Computed values

## Cr3GeN in P-421m, j: 0.35, double counting: fixed, kelvin: 600
PBEsol+DMFT at 600 K with J = 0.35 eV and a fixed double counting results
magnetic-ion contribution to the states at the poorer edge of the DMFT gap (0 if there is no gap or a wide band sets it): 0.00 %